Simulation summary

DFT-r2SCAN run on Ti4Nb13 in No. 87 (remark: the magnetic order is undecided) finished: net magnetization = 0.07 μ_B/atom
G0W0@r²SCAN run on LiInGeSe4 in No. 82, start: r²SCAN finished: lowest direct Eg^QP (G0W0 from r2SCAN) = 3.32 eV, offset of the smallest direct gap above the band gap in G0W0 starting from r2SCAN = 0.00 eV
r²SCAN+D4 run on SbTe5SI3 in No. 11 finished: computed energy band gap = 0.00 eV
DFT-r2SCAN run on Be2Ga2O5 in No. 20 finished: average volume per atom = 8.7 Å³ per atom
DFT-r2SCAN run on MnZn in No. 98 finished: maximum magnetic moment on an individual atom = 3.60 μ_B, saturation magnetisation μ_0M_s = 0.00 T, modulus of the electron spin polarization P(EF) = 0.0 %, ferromagnetic stabilization energy relative to the lowest competing magnetic order = -92.5 meV per magnetic atom; vs expt.: Mn0.50Zn0.50 (alloy, β1, CsCl type, Pm-3m): ordered moment 3.4 μB (for Mn, canted, total Mn moment, neutron diffraction)
DFT-r2SCAN run on LiBe(SO4)F in Cc finished: formation energy ΔEcp relative to the most competing phases = 27 meV atom⁻¹
PBEsol against the same mixture run on LaPrN2 in No. 156, compare: mixture finished: ΔE vs. competing-phase mixture (PBEsol) = 55 meV atom⁻¹
DFT-PBE run on LiSbO3 (lithium antimonate) in No. 70 finished: net magnetization = 0.00 μ_B/atom
r²SCAN+D4 run on CN2S2Cl2 in Pbca finished: mass per unit volume = 2.14 g/cm³, formation energy ΔEcp relative to the most competing phases = 223 meV atom⁻¹
r²SCAN+D4 run on BiBrCl2 in Pnma finished: computed minimum direct band gap = 3.50 eV
DFT-PBE run on Ti2TaNb in No. 225 finished: computed energy band gap = 0.00 eV
DFT-r2SCAN run on CuInF6 in No. 34 finished: mass per unit volume = 4.66 g/cm³, formation energy ΔEcp relative to the most competing phases = 35 meV atom⁻¹, atomization energy per atom = 3.64 eV atom⁻¹
r²SCAN+rVV10 run on vacancy-ordered double perovskite rubidium hexachloropalladate in No. 225 finished: formation energy from the elements = -1.50 eV atom⁻¹
DFT-HSE06 run on KLiPO3F in No. 173 finished: net magnetization = 0.00 μ_B/atom
DFT-r2SCAN run on CrTi3N4 in No. 221 finished: maximum magnetic moment on an individual atom = 2.29 μ_B, saturation magnetisation μ_0M_s = 0.37 T, modulus of the electron spin polarization P(EF) = 5 %, ferromagnetic stabilization energy relative to the lowest competing magnetic order = 34 meV per magnetic atom
PBEsol+DMFT at 600 K, paramagnetic run on FeF2 (iron(II) fluoride) in No. 12, double counting: following, kelvin: 600 finished: DMFT spectral gap in the paramagnetic state = 4.6 eV, largest long-lived local moment along one axis in paramagnetic DMFT = 3.9 μ_B, maximum root-mean-square z component of the instantaneous local moment in DMFT = 3.94 μ_B
r²SCAN+rVV10 run on RbLuOF2 in P4/mmm finished: formation energy from the elements = -3.56 eV atom⁻¹
DFT-r2SCAN run on KNaTaNbO6 in No. 148 finished: formation energy from the elements = -2.80 eV atom⁻¹
DFT-PBE run on ScTa5Pt2 in P-4m2 finished: net magnetization = 0.00 μ_B/atom
DFT-PBE run on EuMgGa in No. 62 finished: bulk elastic modulus = 38 GPa
DFT-r2SCAN run on Hf2FeNi in No. 225 finished: formation energy from the elements = -0.25 eV atom⁻¹
DFT-HSE06 run on Cs2PdBiP in Ama2 finished: computed minimum direct band gap = 1.41 eV
DFT-r2SCAN run on HgPt3S4 in No. 10 finished: shear modulus μ = 19 GPa, Young's modulus (Y) = 54 GPa
DFT-r2SCAN run on KFeRuF7 in No. 74 finished: net magnetization = 0.00 μ_B/atom
DFT-r2SCAN run on CaNiSb in No. 62 finished: average volume per atom = 20.6 Å³ per atom
r²SCAN+rVV10 run on CdSiAs2 (cadmium silicon arsenide) in No. 21 finished: average volume per atom = 23.6 Å³ per atom
r²SCAN+U run on MnFe(BO3)(CO3) in No. 13 finished: maximum magnetic moment on an individual atom = 4.20 μ_B, saturation magnetisation μ_0M_s = 0.00 T, ferromagnetic stabilization energy relative to the lowest competing magnetic order = -78 meV per magnetic atom
r²SCAN+rVV10 run on CsVF6 (cesium hexafluorovanadate(V)) in No. 148 finished: average volume per atom = 16.1 Å³ per atom
DFT-PBE run on K3PdAs in Cmcm finished: mass per unit volume = 2.96 g/cm³, formation energy ΔEcp relative to the most competing phases = 24 meV atom⁻¹, atomization energy per atom = 2.11 eV atom⁻¹, DOS at the Fermi level = 0.27 per eV per atom
DFT-r2SCAN run on BaAg(CN)3 in No. 11 finished: mass per unit volume = 3.23 g/cm³, atomization energy per atom = 5.42 eV atom⁻¹
DFT-r2SCAN run on VBr2Cl in Fddd, bands: r2scan finished: energy width W of the d bands nearest the Fermi level = 0.73 eV, magnitude of the largest tight-binding hopping matrix element of the frontier d bands = 0.142 eV, spread in frontier d-orbital energies εd = 0.10 eV
DFT-PBE run on LuAuSi in No. 187 finished: net magnetization = 0.00 μ_B/atom